First-principles data

monoclinic zirconium(IV) oxide (No. 14), Tc-on-Zr substitution, charge -3, spin 1, about C1 symmetry, nucleus: Zr with 7 O at 2.05 to 2.29 Å, 3.19 Å from the atom with the most spin / PBEsol on HSE06 geometries (remark: hardly checked against measurements for such a metal; this charge is never the stable one; the ground state is unsure; the isotropic part is numerically unsure by about 3 MHz; the isotropic part lacks core polarization) / ⁹¹Zr isotropic hyperfine coupling constant: -7.80 MHz